DFT results

Compound; Functional; Remark; Result
amorphous iron-molybdenum-boron (56 at.% Fe, 14 at.% Mo and 30 at.% B); r²SCAN; a learned potential made the glass; "density 7.599 g cm⁻³; average atomic coordination 11.8; mean nearest-neighbour bond distance 2.456 angstrom; ΔE_form 0.0188 eV per atom"
amorphous In23.3Zn14.3W3.3O59.1; r²SCAN+rVV10; a learned potential made the glass; "density 6.637 g cm⁻³; Young's modulus E 101 GPa; mean cationic coordination number ⟨CN⟩ 5.20; mean nearest-neighbour bond distance 2.089 angstrom; ΔE_form -1.78 eV per atom"
amorphous Ge23Si7Se70; a learned potential; -; "density 3.686 g cm⁻³; number density 30.02 atoms/nm³; average coordination number Z 2.604"
amorphous germanium-tellurium-selenium (23 at.% Ge, 48 at.% Te and 29 at.% Se); r²SCAN+rVV10; a learned potential made the glass; "density 4.971 g cm⁻³; Young's modulus E 16.8 GPa; average atomic coordination 2.51; mean nearest-neighbour bond distance 2.564 angstrom; ΔE_form -0.0333 eV per atom"
amorphous Zr78Nb22 oxide; r²SCAN+rVV10; a learned potential made the glass; "density 5.312 g cm⁻³; Young's modulus E 121 GPa; mean cationic coordination number ⟨CN⟩ 6.41; mean nearest-neighbour bond distance 2.100 angstrom; ΔE_form -3.47 eV per atom"
amorphous Al78Hf14Y8 oxide; r²SCAN+rVV10; a learned potential made the glass; "density 4.508 g cm⁻³; Young's modulus E 146 GPa; mean cationic coordination number ⟨CN⟩ 5.04; mean nearest-neighbour bond distance 1.917 angstrom; ΔE_form -3.36 eV per atom"
amorphous Si67N23O10 at 2.192 g/cm³; r²SCAN+rVV10; a learned potential made the glass; "Young's modulus E 108 GPa; average atomic coordination 3.51; mean nearest-neighbour bond distance 2.058 angstrom; ΔE_form -0.629 eV per atom; pressure (p) -3.5 GPa"
amorphous Al16.6Si8.7Hf6.9Zr4O63.9; r²SCAN+rVV10; a learned potential made the glass; "density 4.504 g cm⁻³; Young's modulus E 126 GPa; mean cationic coordination number ⟨CN⟩ 4.91; mean nearest-neighbour bond distance 1.892 angstrom; ΔE_form -3.29 eV per atom"
amorphous Ge17Te64Se19; r²SCAN with HSE06's shift; "a learned potential made the glass; this method failed a lab check: Tauc gap, between like materials"; calculated Tauc gap 0.776 eV
amorphous Zr19Hf9Ti5.3O66.7; r²SCAN+rVV10; a learned potential made the glass; "density 6.275 g cm⁻³; Young's modulus E 141 GPa; mean cationic coordination number ⟨CN⟩ 6.29; mean nearest-neighbour bond distance 2.095 angstrom; ΔE_form -3.62 eV per atom"
amorphous Zr23.3Si10O66.7; r²SCAN+rVV10; a learned potential made the glass; "density 4.505 g cm⁻³; Young's modulus E 107 GPa; mean cationic coordination number ⟨CN⟩ 5.67; mean nearest-neighbour bond distance 2.024 angstrom; ΔE_form -3.42 eV per atom"
amorphous In16.9Ga13Sn8.4O61.7; r²SCAN with HSE06's shift; a learned potential made the glass; real part of the refractive index at 633 nm 2.047
amorphous iron-cobalt-molybdenum-zirconium (48 at.% Fe, 29 at.% Co, 13 at.% Mo and 10 at.% Zr); r²SCAN; a learned potential made the glass; "density 8.244 g cm⁻³; average atomic coordination 12.6; mean nearest-neighbour bond distance 2.662 angstrom; ΔE_form 0.125 eV per atom"
amorphous Hf65Zr26La9 oxynitride with 43% N; r²SCAN+rVV10; a learned potential made the glass; "density 8.544 g cm⁻³; Young's modulus E 154 GPa; mean cationic coordination number ⟨CN⟩ 6.06; mean nearest-neighbour bond distance 2.187 angstrom; ΔE_form -2.82 eV per atom"
amorphous Zn14.3In11.6W7.5Sn4.1O62.5; r²SCAN with HSE06's shift; a learned potential made the glass; "calculated Tauc gap 3.47 eV; real part of the refractive index at 633 nm 2.077"
amorphous Si25Al7.2P2.1O65.8; r²SCAN with HSE06's shift; a learned potential made the glass; "calculated Tauc gap 6.95 eV; real part of the refractive index at 633 nm 1.496"